Simulation summary

Compound & Space group & System & Theory & Result \\
\hline
Ge$_{2}$Si$_{4}$Ta$_{3}$ & - & thin (001)-oriented layer, about 13 Å thick ({0001} on the underlying hexagonal axes), with Pt for the outermost Si & PBE & density of states within about 0.2 eV of the Fermi level 0.580 states/eV per atom \\
NiZnSn2 & P-3m1 & - & PBE & density of states within about 0.2 eV of the Fermi level 0.386 states/eV per atom; mean Fermi velocity 8.865 10⁵ m/s \\